Computed values

detailed balance with unit sticking on r2SCAN+rVV10//rev-vdW-DF2 run on cyclo[CH2CH2CH2CH2CH2CH2] adsorbed on Si-terminated tetragonal MoSi2(112) (remark: the same calculation in rev-vdW-DF2 missed its lab check on binding energies) finished: log10 of the desorption rate constant in s⁻¹ at 200 °C = 10.9, log10 of the desorption rate constant in s⁻¹ at 300 °C = 11.6, log10 of the desorption rate constant in s⁻¹ at 400 °C = 12.1
ωB97M-V//r2SCAN+rVV10 run on chlorinated monoclinic HfO2(-111), with 2.3 terminal Cl and 6.9 bridging Cl per nm², etch step *HfCl2 + *O + HF(g) + HF(g) → *HfCl2-F + *O-H + HF(g) (HF splitting its H-F bond over HfCl2 and O, with a second HF as the proton's relay), at a site where one Hf atom starts bonded to O at 1.98, O at 2.03, O at 2.06, O at 2.17, O at 2.31, Cl at 2.42, Cl at 2.73 Å, 1.31 nm² cell (remark: not checked against measurements; includes the strain of a crowded layer) finished: pre-reaction coadsorption energy of both molecules, negative when bound = -0.69 eV, reaction energy from the separated reactants to the separated products = 0.63 eV, best-site net reaction energy including product desorption, relative to the separated reactants = -1.26 eV, energy of reaction from the isolated reactants to the adsorbed products, without desorption = 0.05 eV
DFT-PBEsol run on Ca₃Hg₂ [P4/mbm], cell and coordinates from the r²SCAN meta-GGA finished: Fermi velocity averaged over the Fermi surface = 4.92 ×10⁵ m/s
r2SCAN-D4//PBE0-D3(BJ) run on gas-phase reaction SI → S + I (remark: not checked against measurements; spin-orbit coupling is treated only roughly) finished: ΔH_diss(298 K) of the bond = 231.4 kJ/mol
RPBE on rescaled r2SCAN geometries run on NbAs (niobium arsenide) [I4₁md], suspended (100)-oriented film, 0.52 nm in thickness,, 3 ML thick finished: highest atom-resolved magnetic moment = 0.52 μ_B, minimum atomic magnetic moment m_min (negative when opposite to the largest moment) = -0.08 μ_B, Σμ_i over all atoms in the 12-atom cell = 1.03 μ_B
ωB97M(2)//PBE0-D3(BJ) run on the gas-phase reaction Rh(hfac)3 + H2 → RhH(hfac)2 + Hhfac, hfac: hexafluoroacetylacetonato (remark: not checked against measurements; oxidative addition wasn't searched) finished: HTS − ΣH(separated reactants) at 298 K, one step = 158.5 kJ/mol
a collision-limit estimate on ωB97M-V//PBE0-D3(BJ) run on gas-phase reaction TiMe4 → TiMe3 + Me (remark: not checked against measurements) finished: log10 of the upper limit to the high-pressure-limit rate constant (s⁻¹) at 200 °C = -9.6, log10 of the upper limit to the high-pressure-limit rate constant (s⁻¹) at 300 °C = -4.7, log10 of the upper limit to the high-pressure-limit rate constant (s⁻¹) at 400 °C = -1.2
RPBE//rev-vdW-DF2 run on CH₃CHC* ⟶ CH₂CHC* + H* at the Si-terminated (011) facet of PtSi (lattice constants b < a < c) (remark: the surface itself rearranges) finished: forward barrier Ea,fwd, referenced to the adsorbed reactant = 1.29 eV
scalar-relativistic Hartree-Fock run on single gas-phase pair of neutral Cl and Sn atoms, energy: CM frame, scattering: classical, potential: repulsive part, state: lowest found (remark: not checked against measurements) finished: σm at 100 eV = 4.41 Å², σm at 300 eV = 2.59 Å², σm at 1000 eV = 1.35 Å², σm at 3000 eV = 0.655 Å²
DFT-r2SCAN run on twin boundary on (122) in MnP-type NiSi (remark: not checked against measurements; the work of separation may be too high; may not be converged; the cut leaves faces that lie above the crystal's plain ones) finished: work of separation per unit area = 2.90 J m-2
CCSD(T)//ωB97X-D3(BJ) run on gas-phase dissociative ionization e⁻ + ZnH(SMe) → ZnH + SMe⁺ + 2 e⁻ (remark: not checked against measurements) finished: thermochemical threshold at 0 K = 12.68 eV
DFT-PBEsol run on layered hexagonal (held flat) Al0.75Sc0.25N with Ga on 16.7% of the cation sites, clamped to the wurtzite phase's (0001) plane at -1% biaxial strain, one quasi-random Al28Sc12Ga8N48 cell (remark: not checked against measurements) finished: a = 3.200 angstrom, c lattice parameter = 4.603 angstrom